According to PBE, indium at the tin position (In_{Sn}) in zeta′-SnAu5 (1 out of 4) (remark: doubtful) has a D(E) averaged from about 0.4 eV below to about 0.4 eV above EF of 0.303 states/eV per atom.
According to HSE06@PBE, a neutral Sb-on-Bi antisite (next to 3 Se and 3 Te) in Bi2Sb2Se3Te3 (Cm) (30-atom cell) has a theoretical largest gap near EF of 0.219 eV and a theoretical electronic gap between occupied and empty levels of 0.219 eV.
At the LDA level, a (100)-oriented BiNa3O4 surface (I-42m, no. 121) (7.9 Å thick film) shows an electron affinity (EA) of 5.15 eV.
According to PBE+D3(BJ), a sheet of BiSbSeTe2 (R3m) (1 layer) has a cleavage energy Ecl of 0.47 J/m2.
At the PBE0 level, Al2In3As5 (Imm2, no. 44) shows a theoretical band gap of 1.91 eV.
According to PBEsol, a neutral nitrogen-site vacancy (V_{N}) (next to 5 Hf and 1 Ti) in TiHf2N3 (I4/mmm, no. 139) (calculated in a cell of 30 atoms) has a D(E) averaged from about 0.4 eV below to about 0.4 eV above EF of 0.372 states/eV per atom.
According to PBE, the (010) surface of Hf3ZrO8 (Immm) (10.3 Å film) has an ionization potential (IP) of 6.95 eV.
According to PBE, a (0001)-oriented delta-Ni2Al3 surface (19.6 Å thick film) has a D(E) averaged from about 0.2 eV below to about 0.2 eV above EF of 0.266 states/eV per atom.
At the PBE level, VW2N3 (Amm2) (remark: without LO-TO splitting) shows a highest Γ-point phonon frequency of 601 1/cm.
According to optB86b-vdW, Cd3Sc (P63/mmc, no. 194) has a D(E) averaged from about 0.2 eV below to about 0.2 eV above EF of 0.609 states/eV per atom.
According to LDA, a sheet of HfZrN2Cl2 (R3m) (1 layer) has an electron affinity (EA) of 4.86 eV.
At the optB88-vdW level, aluminum at the tin position (Al_{Sn}) in SnZnAu2Te4 (I-42m, no. 121) (1 out of 4) shows a D(E) averaged from about 0.4 eV below to about 0.4 eV above EF of 0.261 states/eV per atom.
According to PBE, a neutral Zr vacancy in ZrTiO4 (I-4m2) (under +1.6% of biaxial strain in the (001) plane, 30-atom cell) (remark: doubtful) has a largest single-site spin moment (m_max) of 1.010 μ_B.
At the r²SCAN level, a (100)-oriented TiWO4 surface (Imm2, no. 44) (8.0 Å thick film) (remark: doubtful) shows a work function Φ of 3.90 eV.
According to MACE-MPA-0+D3(BJ) (machine-learned potential), Sn substituting for Sb in Al3As2Sb (P3m1) (1 in 4) has a substitutional energy of 0.79 eV.
According to PET-OMat-S+D3(BJ) (machine-learned potential), In5P4Sb (R3m, no. 160) (remark: doubtful: the cell is unstable against strain in DFT) has an incompressibility of 57 GPa.
At the PBEsol level, the (100) surface of Ag2Tl2AsCl (Pmn21) (9.2 Å film) shows an electron affinity (EA) of 3.83 eV.
According to LDA, a neutral cadmium-site vacancy (V_{Cd}) (next to 2 S and 2 Se) in Cd3S2Se (Imm2, no. 44) (calculated in a cell of 30 atoms) has a theoretical largest gap near EF of 0.697 eV and a theoretical electronic gap between occupied and empty levels of 0.697 eV.
According to PBEsol, a neutral silicon-site vacancy (V_{Si}) (site 2 of 2) in GeSi3O8 (P2/m, no. 10) (calculated in a cell of 48 atoms) has an average outward displacement of the defect's nearest neighbors of 0.134 Å and a maximum host-atom displacement of 0.168 Å.
According to PBEsol, the (100) surface of YCuAs2 (P4/nmm) (7.7 Å film) has a mean nearest-neighbour distance of 2.533 Å, a slab thickness d between the centres of the outermost atoms of 6.412 Å and a minimum distance between any two atoms of 2.321 Å.
At the rev-vdW-DF2 level, Cl substituting for C in TiNbCN (R3m) (7.69% Cl) shows a D(E) averaged from about 0.4 eV below to about 0.4 eV above EF of 0.363 states/eV per atom.
According to PET-OMat-S (machine-learned potential), Al2AgNiRu (I4mm, no. 107) has a G_VRH of 68.70 GPa, a polycrystalline Young's modulus (Hill) of 177.4 GPa, an elastic modulus C11 of 222.9 GPa, an elastic modulus C12 of 113.0 GPa, an elastic modulus C13 of 105.9 GPa and an elastic modulus C33 of 187.0 GPa.
According to LDA (VWN), cobalt ferrite (CoFe2O4) (Fd-3m, no. 227) has a total magnetic moment per atom of 0.71 Bohr magnetons per atom. When it is measured, the saturation moment per atom is 0.529 μB (spinel).
According to SevenNet-0+D3(BJ) (machine-learned potential), Al4GaP3Sb2 (R3m, no. 160) has a G_VRH of 22.20 GPa, a polycrystalline Young's modulus (Hill) of 59.89 GPa, an elastic modulus C11 of 103.1 GPa, an elastic modulus C12 of 49.55 GPa, an elastic modulus C13 of 43.95 GPa and an elastic modulus C33 of 114.7 GPa.
At the r²SCAN level, Ga2In2AsSb3 (Cm, no. 8) shows a lattice constant a of 14.63 Å, a unit-cell parameter b of 4.399 Å, a c lattice constant of 7.659 Å, a mass density of 5.536 g cm⁻³, a mean nearest-neighbour distance of 2.609 Å and an average bond length from As to its 4 closest atoms of 2.623 Å.
According to LDA, a sheet of MoSeTe (P-3m1) (2 layers) has an ionization potential (IP) of 5.67 eV.
At the PBE+D3(BJ) level, Ni2CuI6 (C2/m, no. 12) (remark: not the ground state) shows a density of states at the Fermi energy of 0.729 states/eV per atom, a near-EF spin polarization of 57.82 % and a largest single-site spin moment (m_max) of 1.138 μ_B.
At the PBEsol level, a (0001)-oriented hexagonal close-packed lutetium surface (21.9 Å thick film) shows a work function Φ of 3.44 eV. As measured, Lu (hcp, P63/mmc) has a work function of 3.3 eV.
According to PBEsol, a two-dimensional structure of B8C4TeSe3 (remark: doubtful: the cell and its end members may not have kept one structure) has an E_mix (reference: B2CTe and B2CSe sheets of the same type) of -5.964 meV per atom.
According to PBE+D3(BJ), AgTl (Pm-3m, no. 221) (remark: doubtful) has a D(E) averaged from about 0.4 eV below to about 0.4 eV above EF of 0.346 states/eV per atom and an enthalpy of mixing ΔH_mix with respect to pure Im-3m thallium and Im-3m silver of 145.9 meV per atom.
According to optB86b-vdW, a (11-20)-oriented L11 CuNi surface (7.4 Å thick film) has a D(E) averaged from about 0.2 eV below to about 0.2 eV above EF of 0.993 states/eV per atom, a near-EF spin polarization of -56.21 % and a largest single-site spin moment (m_max) of 0.500 μ_B.
At the LAK level, a neutral sodium-site vacancy (V_{Na}) in SnNaP (P63mc, no. 186) (24-atom supercell, referenced to the pure elements) (remark: doubtful: it includes the strain energy of another functional's geometry) shows a formation enthalpy of 1.61 eV.